DFT results

compound & case & method & remark & result \\
\hline
a-InZnO (In:Zn = 2:1) & O atom (bonded to 3 In and 1 Zn; 2.94 Å from the defect) at an O vacancy holding one H (charge +1; as H on metal; the missing O was bonded to 3 In and 1 Zn; nearest metals In at 2.1 Å, In at 2.2 Å, In at 2.5 Å, Zn at 2.7 Å and In at 3.6 Å) & LAK on r2SCAN geometries & such values missed their lab check; a learned potential made the glass; includes a lasting rearrangement of the glass & oxygen-17 quadrupolar coupling C_Q 1.44 MHz \\
amorphous In-Ga-Zn oxide (In:Ga:Zn = 2:3:1) & O atom (bonded to 2 Ga and 1 Zn; 3.35 Å from the defect) at interstitial H (charge -1; as H on metal; nearest metals Zn at 1.7 Å, Ga at 2.0 Å, In at 2.2 Å, In at 2.3 Å and Zn at 2.9 Å) & HSE06 on r2SCAN geometries & such values missed their lab check; a learned potential made the glass; usually not the lowest form at this charge & oxygen-17 quadrupolar coupling C_Q 4.86 MHz \\
In-Ga-Zn oxide (amorphous, 10:1:1 metal atomic ratio) & O atom (bonded to 2 In and 1 Zn; 3.07 Å from the defect) at interstitial H (charge -1; as H on metal; nearest metals In at 1.9 Å, In at 2.2 Å, Ga at 2.9 Å, Zn at 2.9 Å and In at 3.1 Å) & HSE06 on r2SCAN geometries & such values missed their lab check; a learned potential made the glass; usually not the lowest form at this charge & oxygen-17 quadrupolar coupling C_Q 4.58 MHz \\
a-InGaO (In:Ga = 1:1) & O atom (bonded to 2 In and 1 Ga; to 3 In and 1 Ga without the defect; 2.77 Å from the defect) at interstitial H (charge -1; as a hydroxyl; nearest metals Ga at 2.3 Å, Ga at 2.6 Å, In at 2.6 Å, In at 2.9 Å and Ga at 3.1 Å) & LAK on r2SCAN geometries & such values missed their lab check; a learned potential made the glass; metals trap two of the electrons, and in HSE06 such forms are almost never as stable as charge +1; includes a lasting rearrangement of the glass & oxygen-17 quadrupolar coupling C_Q 3.68 MHz \\
a-InGaO (In:Ga = 1:5) & O atom (bonded to 2 In and 1 Ga; to 1 In and 2 Ga without the defect; 3.84 Å from the defect) at interstitial H (charge -1; as H on metal; nearest metals In at 1.7 Å, Ga at 2.3 Å, Ga at 2.7 Å, Ga at 2.9 Å and Ga at 3.0 Å) & r2SCAN & such values missed their lab check; a learned potential made the glass; usually not the lowest form at this charge; includes a lasting rearrangement of the glass & oxygen-17 quadrupolar coupling C_Q 4.05 MHz; η (EFG) 0.29 \\
amorphous Ga-Zn oxide (Ga:Zn = 1:5) & O atom (bonded to 1 Ga and 3 Zn; 2.91 Å from the defect) (the higher in coupling of 2 such) at interstitial H (charge -1; as a hydroxyl; nearest metals Ga at 2.2 Å, Ga at 2.5 Å, Zn at 2.6 Å, Zn at 2.6 Å and Zn at 2.9 Å) & HSE06 on r2SCAN geometries & such values missed their lab check; a learned potential made the glass; it may ionize in a larger cell; metals trap two of the electrons, and in HSE06 such forms are almost never as stable as charge +1 & oxygen-17 quadrupolar coupling C_Q 3.01 MHz \\
amorphous-phase Ga$_{2}$O$_{3}$ & O atom (bonded to 3 Ga; 2.08 Å from the defect) at an O vacancy with one H 2.1 Å away (charge -1; as H on metal; the missing O was bonded to 3 Ga; the metals nearest to the vacant site are Ga at 1.4 Å, Ga at 1.6 Å, Ga at 2.2 Å, Ga at 3.2 Å and Ga at 3.6 Å) & HSE06 on r2SCAN geometries & such values missed their lab check; a learned potential made the glass; metals trap two of the electrons & oxygen-17 quadrupolar coupling C_Q 6.67 MHz \\
In-Ga-Zn oxide (amorphous, 5:1:6 metal atomic ratio) & O atom (bonded to 3 In and 1 Zn; 3.23 Å from the defect) at an O vacancy holding one H (charge -1; as H on metal; the missing O was bonded to 4 Zn; nearest metals Zn at 1.8 Å, Zn at 1.9 Å, Zn at 2.1 Å, Zn at 2.1 Å and Ga at 3.5 Å) & HSE06 on r2SCAN geometries & such values missed their lab check; a learned potential made the glass; it may ionize in a larger cell; metals trap two of the electrons, and in HSE06 such forms are almost never as stable as charge +1; the sign means little, as η is near 1 & oxygen-17 quadrupolar coupling C_Q 1.60 MHz \\
amorphous In2O3 & O atom (bonded to 4 In; 2.78 Å from the defect) at an O vacancy holding one H (charge -1; as H on metal; the missing O was bonded to 4 In; nearest metals In at 1.9 Å, In at 2.2 Å, In at 2.4 Å, In at 2.4 Å and In at 3.4 Å) & LAK on r2SCAN geometries & such values missed their lab check; a learned potential made the glass; it may ionize in a larger cell; metals trap two of the electrons, and in HSE06 such forms are almost never as stable as charge +1; includes a lasting rearrangement of the glass & oxygen-17 quadrupolar coupling C_Q 4.18 MHz \\
amorphous In-Ga oxide (In:Ga = 1:2) & O atom (bonded to 1 In and 2 Ga; 3.23 Å from the defect) at an O vacancy with one H 2.3 Å away (charge -1; as H on metal; the missing O was bonded to 1 In and 3 Ga; the metals nearest to the vacant site are Ga at 1.6 Å, Ga at 1.7 Å, Ga at 2.3 Å, In at 2.7 Å and Ga at 3.3 Å) & LAK on r2SCAN geometries & such values missed their lab check; a learned potential made the glass; metals trap two of the electrons, and in HSE06 such forms are almost never as stable as charge +1 & oxygen-17 quadrupolar coupling C_Q 5.06 MHz \\
a-GaZnO (Ga:Zn = 2:1) & O atom (bonded to 3 Ga; to 2 Ga and 1 Zn without the defect; 3.12 Å from the defect) at an O vacancy (charge +2; the missing O was bonded to 2 Ga and 1 Zn; nearest metals Ga at 2.3 Å, Ga at 2.5 Å, Ga at 2.6 Å, Zn at 3.1 Å and Ga at 3.4 Å) & r2SCAN & such values missed their lab check; a learned potential made the glass & oxygen-17 quadrupolar coupling C_Q 3.90 MHz; η (EFG) 0.83 \\
amorphous In-Zn oxide (In:Zn = 1:5) & O atom (bonded to 4 Zn at 1.88 to 2.03 Å), defect-free, quenched sample 3 & r2SCAN with semicore states & such values missed their lab check; a learned potential made the glass; the sign means little, as η is near 1 & oxygen-17 quadrupolar coupling C_Q -1.80 MHz \\
a-InZnO (In:Zn = 5:1) & O atom (bonded to 3 In and 1 Zn; 2.75 Å from the defect) at an O vacancy with one H 2.8 Å away (charge -1; as H on metal; the missing O was bonded to 3 In; the metals nearest to the vacant site are In at 1.5 Å, In at 1.9 Å, In at 2.3 Å, In at 2.8 Å and In at 3.4 Å) & r2SCAN & such values missed their lab check; a learned potential made the glass; metals trap two of the electrons, and in HSE06 such forms are almost never as stable as charge +1 & oxygen-17 quadrupolar coupling C_Q 2.49 MHz; η (EFG) 0.66 \\
a-GaZnO (Ga:Zn = 5:1) & O atom (bonded to 1 Ga and 3 Zn; 3.08 Å from the defect) at interstitial H (charge -1; as a hydroxyl; nearest metals Ga at 2.5 Å, Ga at 2.5 Å, Ga at 2.5 Å, Zn at 2.6 Å and Ga at 3.2 Å) & r2SCAN & such values missed their lab check; a learned potential made the glass; metals trap two of the electrons & oxygen-17 quadrupolar coupling C_Q -2.45 MHz; η (EFG) 0.80 \\
low-density a-InGaZnO$_{4}$ (ρ = 5.53 g/cm³) & O atom (bonded to 2 In and 1 Ga; 2.93 Å from the defect) at an O vacancy with one H 2.7 Å away (charge -1; as H on metal; the missing O was bonded to 2 In and 1 Zn; the metals nearest to the vacant site are Zn at 1.7 Å, In at 1.7 Å, In at 2.3 Å, Zn at 3.2 Å and In at 3.3 Å) & HSE06 on r2SCAN geometries & such values missed their lab check; a learned potential made the glass; metals trap two of the electrons, and in HSE06 such forms are almost never as stable as charge +1 & oxygen-17 quadrupolar coupling C_Q 4.39 MHz \\
In-Ga-Zn oxide (amorphous, 1:4:1 metal atomic ratio) & O atom (bonded to 2 In and 1 Ga; 2.77 Å from the defect) at interstitial H (charge -1; as H on metal; nearest metals Ga at 1.8 Å, In at 1.9 Å, Ga at 2.2 Å, Ga at 3.2 Å and Ga at 3.3 Å) & r2SCAN & such values missed their lab check; a learned potential made the glass; usually not the lowest form at this charge; includes a lasting rearrangement of the glass & oxygen-17 quadrupolar coupling C_Q 5.47 MHz; η (EFG) 0.05 \\
In-Ga-Zn oxide (amorphous, 3:2:1 metal atomic ratio) & O atom (bonded to 1 In and 2 Ga; 1.90 Å from the defect) at an O vacancy holding two H (charge +2; as one H on metal and a hydroxyl; the missing O was bonded to 2 In and 2 Ga; nearest metals Ga at 1.7 Å, In at 2.3 Å, In at 2.4 Å, Ga at 2.6 Å and In at 3.5 Å) & r2SCAN & such values missed their lab check; a learned potential made the glass & oxygen-17 quadrupolar coupling C_Q 4.50 MHz; η (EFG) 0.27 \\
a-InGaO (In:Ga = 3:1) & O atom (bonded to 3 In and 1 Ga; 3.68 Å from the defect) at interstitial H (charge +1; as a hydroxyl; nearest metals In at 2.5 Å, In at 2.7 Å, In at 2.9 Å, In at 3.0 Å and In at 3.1 Å) & r2SCAN & such values missed their lab check; a learned potential made the glass & oxygen-17 quadrupolar coupling C_Q -1.98 MHz; η (EFG) 0.80 \\
a-GaZnO (Ga:Zn = 1:2) & O atom (bonded to 2 Ga and 1 Zn; 3.22 Å from the defect) at an O vacancy holding one H (charge -1; as H on metal; the missing O was bonded to 1 Ga and 3 Zn; nearest metals Ga at 1.7 Å, Zn at 1.9 Å, Zn at 2.1 Å, Zn at 2.3 Å and Ga at 3.5 Å) & r2SCAN & such values missed their lab check; a learned potential made the glass; metals trap two of the electrons, and in HSE06 such forms are almost never as stable as charge +1 & oxygen-17 quadrupolar coupling C_Q 4.17 MHz; η (EFG) 0.80 \\
a-InZnO (In:Zn = 1:1) & O atom (bonded to 2 In and 1 Zn; 1.58 Å from the defect) at interstitial H (charge -1; as a hydroxyl; nearest metals In at 2.5 Å, In at 2.5 Å, In at 2.7 Å, Zn at 2.8 Å and In at 2.9 Å) & LAK on r2SCAN geometries & such values missed their lab check; a learned potential made the glass; it may ionize in a larger cell; metals trap two of the electrons, and in HSE06 such forms are almost never as stable as charge +1 & oxygen-17 quadrupolar coupling C_Q 2.92 MHz \\
In-Ga-Zn oxide (amorphous, 1:2:1 metal atomic ratio) & O atom (bonded to 1 In, 2 Ga and 1 Zn; 2.55 Å from the defect) at interstitial H (charge -1; as H on metal; nearest metals Ga at 1.6 Å, Zn at 2.1 Å, In at 2.8 Å, Zn at 3.0 Å and Zn at 3.2 Å) & LAK on r2SCAN geometries & such values missed their lab check; a learned potential made the glass; usually not the lowest form at this charge & oxygen-17 quadrupolar coupling C_Q 2.09 MHz \\
amorphous In-Ga oxide (In:Ga = 2:1) & O atom (bonded to 4 In at 2.07 to 2.28 Å), defect-free, quenched sample 6 & r2SCAN with semicore states & such values missed their lab check; a learned potential made the glass & oxygen-17 quadrupolar coupling C_Q -3.16 MHz \\
In-Ga-Zn oxide (amorphous, 1:3:6 metal atomic ratio) & O atom (bonded to 1 Ga and 2 Zn; to 1 Ga and 3 Zn without the defect; 3.21 Å from the defect) at interstitial H (charge -1; as H on metal; nearest metals Zn at 1.6 Å, Zn at 1.8 Å, Ga at 2.5 Å, Zn at 3.1 Å and Zn at 3.3 Å) & HSE06 on r2SCAN geometries & such values missed their lab check; a learned potential made the glass; usually not the lowest form at this charge & oxygen-17 quadrupolar coupling C_Q 3.32 MHz \\
In-Ga-Zn oxide (amorphous, 2:1:3 metal atomic ratio) & O atom (bonded to 2 Ga and 1 Zn; to 1 In, 2 Ga and 1 Zn without the defect; 3.91 Å from the defect) at interstitial H (charge -1; as a hydroxyl; nearest metals Zn at 2.6 Å, Zn at 2.6 Å, In at 2.6 Å, In at 2.8 Å and In at 2.8 Å) & HSE06 on r2SCAN geometries & such values missed their lab check; a learned potential made the glass; it may ionize in a larger cell; metals trap two of the electrons, and in HSE06 such forms are almost never as stable as charge +1; includes a lasting rearrangement of the glass & oxygen-17 quadrupolar coupling C_Q 4.36 MHz \\